tetragonal IrRhAl4 (I4/mmm), nickel dopant on a rhodium site, 1/4 substitution by PBE → density of states N(E) averaged over approximately E_F ± 0.4 eV 0.383 states/eV per atom
tetragonal V2H (I41/amd) by r2SCAN → density of states N(E) averaged over approximately E_F ± 0.4 eV 0.650 states/eV per atom
Ge by PBEsol → density of states N(E) averaged over approximately E_F ± 0.4 eV 0.042 states/eV per atom
hexagonal ZrMoN2 (P-6m2), neutral zirconium-site vacancy, 36 atoms per supercell by PW91 → density of states N(E) averaged over approximately E_F ± 0.4 eV 0.293 states/eV per atom
orthorhombic Ti5VO10 (Amm2), nitrogen dopant on an oxygen site (site 1 of 6), doped with 5% nitrogen by PBEsol → density of states N(E) averaged over approximately E_F ± 0.4 eV 0.541 states/eV per atom, spin polarization around the Fermi energy 19.29 %, total spin moment m_s of the cell 4.861 Bohr magnetons, maximum spin magnetic moment on a single atom 1.525 Bohr magnetons
cubic LiPdGa2 (Fm-3m), neutral antisite palladium on the gallium sublattice, 32 atoms per supercell by PBEsol → density of states N(E) averaged over approximately E_F ± 0.4 eV 0.278 states/eV per atom
trigonal NbWCN (P3m1), hafnium dopant on a tungsten site, 1/9 substitution by PBE → density of states N(E) averaged over approximately E_F ± 0.4 eV 0.313 states/eV per atom
monoclinic TaWSe4 (C2/m) by WC (remark: doubtful) → density of states N(E) averaged over approximately E_F ± 0.4 eV 0.449 states/eV per atom
ZrMoS4 (P-6m2), P substituting for S (next to 3 Mo), 1 in 16 by LDA → density of states N(E) averaged over approximately E_F ± 0.4 eV 0.294 states/eV per atom
trigonal ZrPtSe3Te (P3m1), neutral antisite zirconium on the platinum sublattice, 24 atoms per supercell by optB88-vdW → density of states N(E) averaged over approximately E_F ± 0.4 eV 0.253 states/eV per atom
CoPtGeSi (Pm), Ga substituting for Si (site 1 of 2), 25% Ga by LDA → density of states N(E) averaged over approximately E_F ± 0.4 eV 0.389 states/eV per atom
Ir2Zn11 (I-43m) by PBE (remark: doubtful) → density of states N(E) averaged over approximately E_F ± 0.4 eV 0.319 states/eV per atom
monoclinic Pt8GeSi7 (Pm) by LDA (VWN) → density of states N(E) averaged over approximately E_F ± 0.4 eV 0.256 states/eV per atom
monoclinic Hf2CN (C2), selenium dopant on a carbon site (site 3 of 3), 1/9 substitution by rev-vdW-DF2 → density of states N(E) averaged over approximately E_F ± 0.4 eV 0.227 states/eV per atom
Sr3CdIn2Al6Sb3 (P31m) by PBEsol → density of states N(E) averaged over approximately E_F ± 0.4 eV 0.314 states/eV per atom, energy of mixing ΔE_mix (reference states: SrInAl2Sb and SrCdAl2Sb, both in space group P3m1) 0.965 meV/atom
WC-type NbN (P-6m2), tin dopant on a niobium site, 25% Sn doping, +0.75% biaxial strain in the (0001) plane by PBE → density of states N(E) averaged over approximately E_F ± 0.4 eV 0.276 states/eV per atom
WMoSi4 (Cmmm) by r2SCAN → density of states N(E) averaged over approximately E_F ± 0.4 eV 0.098 states/eV per atom
orthorhombic AlInGa2N2As2 (Pmm2), mercury dopant on a gallium site (site 1 of 4), doped with 12.5% mercury by PBE+D3 → density of states N(E) averaged over approximately E_F ± 0.4 eV 0.173 states/eV per atom
C54 TiSi2 (Fddd), neutral titanium-site vacancy, 36 atoms per supercell by PBE → density of states N(E) averaged over approximately E_F ± 0.4 eV 0.416 states/eV per atom
Ta3Nb (Fm-3m) by PBEsol → density of states N(E) averaged over approximately E_F ± 0.4 eV 1.299 states/eV per atom
tetragonal RuIr (P4/mmm) by WC (remark: doubtful) → density of states N(E) averaged over approximately E_F ± 0.4 eV 0.959 states/eV per atom
CdI2-type PtSe2, bismuth dopant on a selenium site, 1/18 substitution by optB88-vdW (remark: doubtful) → density of states N(E) averaged over approximately E_F ± 0.4 eV 0.255 states/eV per atom
HfTi3Si4 (Pm), W substituting for Hf, 1 in 4 by r2SCAN → density of states N(E) averaged over approximately E_F ± 0.4 eV 0.371 states/eV per atom
tetragonal RhPtAl2 (P4/mmm), neutral platinum-site vacancy, biaxial ε_∥ = -2.25% on (001), 32 atoms/cell by PBEsol → density of states N(E) averaged over approximately E_F ± 0.4 eV 0.429 states/eV per atom
FeSb3 (Im-3), Ag substituting for Fe, 1 in 8 by PBEsol (remark: doubtful) → density of states N(E) averaged over approximately E_F ± 0.4 eV 0.597 states/eV per atom, spin polarization around the Fermi energy -48.13 %, total spin moment m_s of the cell 4.399 Bohr magnetons
monoclinic Li3FeN2 (C2/c) by r2SCAN → density of states N(E) averaged over approximately E_F ± 0.4 eV 0.390 states/eV per atom, spin polarization around the Fermi energy 49.40 %, maximum spin magnetic moment on a single atom 2.167 Bohr magnetons
post-perovskite CaRhO3, nitrogen dopant on an oxygen site (4-fold site), doped with 8.33% nitrogen by r2SCAN → density of states N(E) averaged over approximately E_F ± 0.4 eV 0.354 states/eV per atom, spin polarization around the Fermi energy -31.60 %, total spin moment m_s of the cell 1.454 Bohr magnetons, maximum spin magnetic moment on a single atom 0.439 Bohr magnetons
SnSeTe, arsenic dopant on a selenium site in a sheet, doped with 25% arsenic by PBEsol → density of states N(E) averaged over approximately E_F ± 0.4 eV 0.398 states/eV per atom
monoclinic ZrMo3Te8 (Pm), indium dopant on a molybdenum site (site 2 of 3), 1/6 substitution by LDA → density of states N(E) averaged over approximately E_F ± 0.4 eV 0.620 states/eV per atom
orthorhombic YCo3Ni2 (Cmmm) by PBE → density of states N(E) averaged over approximately E_F ± 0.4 eV 1.319 states/eV per atom, spin polarization around the Fermi energy -61.85 %, maximum spin magnetic moment on a single atom 1.456 Bohr magnetons
rhombohedral Hf2CO (R-3m), nitrogen dopant on a carbon site, doped with 25% nitrogen by PBEsol → density of states N(E) averaged over approximately E_F ± 0.4 eV 0.268 states/eV per atom
NbWS2Se2 (P-6m2), Br substituting for Se, 25% Br by LDA → density of states N(E) averaged over approximately E_F ± 0.4 eV 0.235 states/eV per atom